Q: What does SevenNet-0 (machine-learned potential) give for Y6Al2CN [P4/mmm, No. 123]?
A: The mean atomic volume is 22.9 Å³/atom.

Q: What does HSE give for SnSiO4 [Pmma, No. 51]?
A: The mean atomic volume is 21.9 Å³/atom.